## In2NAs [Pmn21], +2.4% biaxial strain in the (001) plane
DFT-PBE results
remark: doubtful
E_strained − E_unstrained: 8.869 meV/atom

## Ti8N5 [P-4m2], +0.75% isotropic strain within the (100) plane
PET-MAD-S 1.6 (machine-learned potential) results
E_strained − E_unstrained: 1.699 meV/atom
mean in-plane stress σ∥ (positive = tensile): 3.141 GPa

## ordered Sr2Hg0.5Cd0.5Ge [R-3m], -2% isotropic strain within the (11-20) plane
DFT-PBE results
E_strained − E_unstrained: 5.587 meV/atom
mean in-plane stress σ∥ (positive = tensile): -1.506 GPa

## CdZn2In2O6 [R3m], -0.8% isotropic strain within the (11-20) plane
DFT-PBEsol results
E_strained − E_unstrained: 0.997 meV/atom
mean in-plane stress σ∥ (positive = tensile): -1.320 GPa

## In4NPAs2 [Cm], -1% biaxial strain in the (001) plane
DFT-PBE results
E_strained − E_unstrained: 1.473 meV/atom
mean in-plane stress σ∥ (positive = tensile): -0.960 GPa

## Li3VO4 [Pmn21], -0.75% biaxial strain in the (001) plane
PET-OMat-S+D3(BJ) (machine-learned potential) results
E_strained − E_unstrained: 0.524 meV/atom
mean in-plane stress σ∥ (positive = tensile): -1.087 GPa

## ordered Hf0.5Zr0.5NbO4 [Pmm2], +0.5% isotropic strain within the (001) plane
PW91 results
E_strained − E_unstrained: 1.032 meV/atom
mean in-plane stress σ∥ (positive = tensile): 2.630 GPa

## ordered Mg0.5Cd0.5SnO3 [R3], +2% isotropic strain within the (0001) plane
DFT-PBEsol results
E_strained − E_unstrained: 9.412 meV/atom
mean in-plane stress σ∥ (positive = tensile): 6.348 GPa

## RuIr4Co3 [P2], +6.75% shear strain between [001] and [010]
DFT-PBE results
remark: doubtful
E_strained − E_unstrained: 33.16 meV/atom
shear stress σs: 11.78 GPa

## cubic scandium(III) nitride, under +0.75% shear between [001] and [110]
DFT-PBE results
E_strained − E_unstrained: 0.321 meV/atom
shear stress σs: 1.218 GPa

## perovskite KMgF3 [Pm-3m], +2% biaxial strain in the (001) plane
DFT-PBEsol results
E_strained − E_unstrained: 4.242 meV/atom
mean in-plane stress σ∥ (positive = tensile): 2.805 GPa

## germanium(II) telluride (GeTe), sheet, +0.5% equibiaxial in-plane strain
DFT (r2SCAN) results
E_strained − E_unstrained: 0.291 meV/atom
average in-plane stress (tensile positive): 0.226 N/m